DFT results

Compound, Symmetry, Case, Functional, Remark, Result
BaCl4Pb, "P4/mmm, No. 123", -, GAM, -, elastic stiffness constant C44 -1.12 GPa
W2NiAl3, R-3m, -, EAM (force field), doubtful: it relaxed to a cell whose proportions differ from the given one's by over 8%, elastic stiffness constant C44 59.28 GPa; polycrystalline Poisson's ratio ν (Hill average) 0.348; aggregate compressional wave velocity VP 5.274 km s⁻¹; polycrystalline shear wave velocity 2.543 km s⁻¹; Debye temperature derived from elastic moduli 343.0 K
InIr2Ta, "P4/mmm, No. 123", -, PET-OMat-S (machine-learned potential), -, elastic stiffness constant C44 68.83 GPa; polycrystalline Poisson's ratio ν (Hill average) 0.400
MnFe4Al3, P4/mmm, -, PET-OMat-S (machine-learned potential), -, elastic stiffness constant C44 142.7 GPa; polycrystalline Poisson's ratio ν (Hill average) 0.266; aggregate compressional wave velocity VP 6.855 km s⁻¹; polycrystalline shear wave velocity 3.869 km s⁻¹; Debye temperature derived from elastic moduli 566.3 K
Al5CoHf, "P4/mmm, No. 123", -, PET-OMat-S (machine-learned potential), -, elastic stiffness constant C44 70.51 GPa; polycrystalline Poisson's ratio ν (Hill average) 0.226; aggregate compressional wave velocity VP 6.213 km s⁻¹; polycrystalline shear wave velocity 3.698 km s⁻¹; Debye temperature derived from elastic moduli 482.9 K
lithium aluminum disulfide (LiAlS2), "R3m, No. 160", -, PET-MAD-S 1.6 (machine-learned potential), -, elastic stiffness constant C44 4.26 GPa; polycrystalline Poisson's ratio ν (Hill average) 0.353
Ta2W3Mo2, R-3m, -, PET-MAD-S 1.6 (machine-learned potential), -, elastic stiffness constant C44 96.97 GPa; polycrystalline Poisson's ratio ν (Hill average) 0.291; aggregate compressional wave velocity VP 4.531 km s⁻¹; polycrystalline shear wave velocity 2.458 km s⁻¹; Debye temperature derived from elastic moduli 321.5 K
GaGe4In3O14, "R-3m, No. 166", -, MACE-MPA-0 (machine-learned potential), -, elastic stiffness constant C44 106.0 GPa; polycrystalline Poisson's ratio ν (Hill average) 0.336; aggregate compressional wave velocity VP 6.462 km s⁻¹; polycrystalline shear wave velocity 3.213 km s⁻¹; Debye temperature derived from elastic moduli 487.3 K
Co6NiSn2Ta2, "P3m1, No. 156", -, MACE-MPA-0 (machine-learned potential), -, elastic stiffness constant C44 30.45 GPa; polycrystalline Poisson's ratio ν (Hill average) 0.419; aggregate compressional wave velocity VP 4.541 km s⁻¹; polycrystalline shear wave velocity 1.694 km s⁻¹; Debye temperature derived from elastic moduli 237.6 K
In3SSe2, "P3m1, No. 156", -, PET-OMat-S+D3(BJ) (machine-learned potential), -, elastic stiffness constant C44 7.47 GPa; polycrystalline Poisson's ratio ν (Hill average) 0.280
Cd2Mg2Se5Zn, "R3m, No. 160", -, MACE-MPA-0 (machine-learned potential), -, elastic stiffness constant C44 28.28 GPa; polycrystalline Poisson's ratio ν (Hill average) 0.317; aggregate compressional wave velocity VP 4.155 km s⁻¹; polycrystalline shear wave velocity 2.152 km s⁻¹; Debye temperature derived from elastic moduli 257.1 K
AsCsNa2, "Fm-3m, No. 225", -, PBEsol+D3, -, elastic stiffness constant C44 0.83 GPa; polycrystalline Poisson's ratio ν (Hill average) 0.404
Ge4Ru3W, "R3, No. 146", -, PET-OMat-S (machine-learned potential), -, elastic stiffness constant C44 56.90 GPa; polycrystalline Poisson's ratio ν (Hill average) 0.326; aggregate compressional wave velocity VP 5.000 km s⁻¹; polycrystalline shear wave velocity 2.541 km s⁻¹; Debye temperature derived from elastic moduli 343.7 K
Ga7InSSe7, "P3m1, No. 156", -, PET-OMAD-S+D3(BJ) (machine-learned potential), -, elastic stiffness constant C44 13.13 GPa; polycrystalline Poisson's ratio ν (Hill average) 0.262
TiRuRhTl, F-43m, -, r2SCAN meta-GGA, -, elastic stiffness constant C44 85.26 GPa; polycrystalline Poisson's ratio ν (Hill average) 0.331; aggregate compressional wave velocity VP 5.033 km s⁻¹; polycrystalline shear wave velocity 2.531 km s⁻¹; Debye temperature derived from elastic moduli 336.2 K
FeNi4Pd4, "I4/mmm, No. 139", -, PET-OMat-S (machine-learned potential), -, elastic stiffness constant C44 99.36 GPa; polycrystalline Poisson's ratio ν (Hill average) 0.296; aggregate compressional wave velocity VP 4.703 km s⁻¹; polycrystalline shear wave velocity 2.530 km s⁻¹; Debye temperature derived from elastic moduli 357.0 K
CoMg2Sn, "P6_3/mmc, No. 194", -, PET-OMat-S (machine-learned potential), -, elastic stiffness constant C44 40.48 GPa; polycrystalline Poisson's ratio ν (Hill average) 0.282; aggregate compressional wave velocity VP 4.866 km s⁻¹; polycrystalline shear wave velocity 2.682 km s⁻¹; Debye temperature derived from elastic moduli 337.1 K
HfMgO6Y2, "R3, No. 146", -, SevenNet-l3i5 (machine-learned potential), -, elastic stiffness constant C44 63.34 GPa; polycrystalline Poisson's ratio ν (Hill average) 0.285; aggregate compressional wave velocity VP 5.949 km s⁻¹; polycrystalline shear wave velocity 3.263 km s⁻¹; Debye temperature derived from elastic moduli 460.0 K
O6PbTeW, "P3, No. 143", -, PET-OMat-S (machine-learned potential), -, elastic stiffness constant C44 19.17 GPa; polycrystalline Poisson's ratio ν (Hill average) 0.260; aggregate compressional wave velocity VP 3.287 km s⁻¹; polycrystalline shear wave velocity 1.872 km s⁻¹; Debye temperature derived from elastic moduli 245.2 K
CoNi2, P-3m1, -, MACE-MPA-0 (machine-learned potential), -, elastic stiffness constant C44 90.61 GPa; polycrystalline Poisson's ratio ν (Hill average) 0.290; aggregate compressional wave velocity VP 6.238 km s⁻¹; polycrystalline shear wave velocity 3.394 km s⁻¹; Debye temperature derived from elastic moduli 507.4 K
Co3Ni2Pd, "P3m1, No. 156", -, EAM (force field), -, elastic stiffness constant C44 57.49 GPa; polycrystalline Poisson's ratio ν (Hill average) 0.337; aggregate compressional wave velocity VP 5.263 km s⁻¹; polycrystalline shear wave velocity 2.609 km s⁻¹; Debye temperature derived from elastic moduli 382.6 K
Ir4Pd3V, "I4/mmm, No. 139", in the VIr4Ni3 lattice, PET-OMat-S (machine-learned potential), -, elastic stiffness constant C44 274.9 GPa; polycrystalline Poisson's ratio ν (Hill average) 0.312; aggregate compressional wave velocity VP 6.289 km s⁻¹; polycrystalline shear wave velocity 3.288 km s⁻¹; Debye temperature derived from elastic moduli 465.9 K
Pb4SeTe4Zn, "I4/mmm, No. 139", -, SevenNet-l3i5 (machine-learned potential), -, elastic stiffness constant C44 5.53 GPa; polycrystalline Poisson's ratio ν (Hill average) 0.255; aggregate compressional wave velocity VP 2.451 km s⁻¹; polycrystalline shear wave velocity 1.406 km s⁻¹; Debye temperature derived from elastic moduli 144.1 K
K4Na2SbBi, P-6m2, -, PET-MAD-S 1.6 (machine-learned potential), -, elastic stiffness constant C44 8.66 GPa; polycrystalline Poisson's ratio ν (Hill average) 0.200; aggregate compressional wave velocity VP 3.047 km s⁻¹; polycrystalline shear wave velocity 1.866 km s⁻¹; Debye temperature derived from elastic moduli 181.2 K